DFT results

[r2SCAN] rhombohedral Ag2Pd7Y3 [R-3m]: width of hyperbolic range = 0.00 eV, mean interband ε2 from 800 to 2500 nm = 48